Crystal	Space group	Method	Remark	Result
NaLiCs2S2	C2/m	GGA-PBEsol	doubtful	hole mass (harmonic mean over directions) 1.127 m_e
Rb2KInBr4	P2/m	DFT-LDA	doubtful	hole mass (harmonic mean over directions) 1.752 m_e
Mg3Hf2TiIr3Ga3	Imm2	GGA-PBEsol	doubtful	hole mass (harmonic mean over directions) 0.603 m_e
Pb2Sb2O4BrCl	Amm2	rSCAN	-	hole mass (harmonic mean over directions) 2.152 m_e
InAl2P2As	Cm	MS-B86bl	-	hole mass (harmonic mean over directions) 0.299 m_e
Sr2ScNbO6	Fm-3m	GGA-PBEsol	doubtful	hole mass (harmonic mean over directions) 1.266 m_e
Sn2HfSiO8	Imm2	r²SCAN	-	hole mass (harmonic mean over directions) 1.562 m_e
Cd2Mg5Se7	R3m	DFT-LDA	-	hole mass (harmonic mean over directions) 0.435 m_e
Cd3HgZn2Te6	Cm	GGA-PBEsol	-	hole mass (harmonic mean over directions) 0.119 m_e; shear modulus (Hill average) 16.69 GPa; Young's modulus (Hill average) 44.43 GPa; Poisson's ratio (Hill average) 0.331; longitudinal speed of sound in a polycrystal 3.262 km/s
Hf2ZrPtS8	C2/m	r²SCAN	-	hole mass (harmonic mean over directions) 0.691 m_e
AgCd2InSe4	I-42m	r²SCAN	-	hole mass (harmonic mean over directions) 0.220 m_e
MgZn3STe3	Pmm2	MGGAC	doubtful	hole mass (harmonic mean over directions) 0.598 m_e
AgCdPO4	I-4	GGA-PBEsol	doubtful	hole mass (harmonic mean over directions) 3.773 m_e
Ba2Mg2Te3Se	Pm	r²SCAN	-	hole mass (harmonic mean over directions) 0.351 m_e; highest zone-centre vibration of the computed cell 231.7 cm⁻¹; energy of mixing from BaMgTe2 and BaMgSe2 in the R3m structure 9.159 meV/atom
Na2TlPS4	I-42m	DFT-LDA	doubtful	hole mass (harmonic mean over directions) 0.734 m_e
Ba2Y2Ag2S2TeSe3	Cm	GGA-PBEsol	-	hole mass (harmonic mean over directions) 0.364 m_e; shear modulus (Hill average) 30.47 GPa; Young's modulus (Hill average) 76.54 GPa; highest zone-centre vibration of the computed cell 253.6 cm⁻¹; energy of mixing from BaYAgSSe2 and BaYAgSTe2 in the Cmcm structure 2.595 meV/atom; Poisson's ratio (Hill average) 0.256
FrK2I2Br	Cm	r²SCAN	doubtful	hole mass (harmonic mean over directions) 1.828 m_e
Rb2TiBr4I2	C2/m	AM05	doubtful	hole mass (harmonic mean over directions) 2.494 m_e
Cr2Se3S	Cm	rVV10	doubtful	hole mass (harmonic mean over directions) 2.293 m_e; shear modulus (Hill average) 21.49 GPa; Young's modulus (Hill average) 54.63 GPa; highest zone-centre vibration of the computed cell 410.7 cm⁻¹; largest spin moment on one atom 0.746 μB; energy of mixing from CrS2 and CrSe2 in the P63/mmc structure -0.383 meV/atom
Fr2Na3Cl5	C2/m	GGA-PBEsol	doubtful	hole mass (harmonic mean over directions) 3.516 m_e
CsK2Na2H5	C2/m	SOGGA	-	hole mass (harmonic mean over directions) 1.401 m_e
RbLaSe2	R-3m	WC	-	hole mass (harmonic mean over directions) 0.606 m_e
CsRhSe2	R-3m	r²SCAN	-	hole mass (harmonic mean over directions) 0.962 m_e
Ba4Hg2BiAsSb2	Pm	TASK	-	hole mass (harmonic mean over directions) 0.363 m_e
CaO3	Aea2	GGA-PBEsol	-	hole mass (harmonic mean over directions) 1.929 m_e; shear modulus (Hill average) 26.74 GPa; Young's modulus (Hill average) 71.95 GPa; Poisson's ratio (Hill average) 0.346; longitudinal speed of sound in a polycrystal 6.079 km/s
Li2H6S3O	Cm	r²SCAN	doubtful	hole mass (harmonic mean over directions) 2.245 m_e
BaSrW2O8	I-4	DFT-LDA	doubtful	hole mass (harmonic mean over directions) 2.381 m_e
AgZnAlTe3	Cm	TM	doubtful	hole mass (harmonic mean over directions) 0.661 m_e
HgZn3Se3Te	R3m	r²SCAN	-	hole mass (harmonic mean over directions) 0.194 m_e
BaSiSe3	C2/m	DFT-LDA	doubtful	hole mass (harmonic mean over directions) 0.668 m_e
Cs2HfCl4Br2	C2/m	AM05	doubtful	hole mass (harmonic mean over directions) 2.848 m_e
SrPbF6	Fm-3m	r²SCAN	doubtful	hole mass (harmonic mean over directions) 5.892 m_e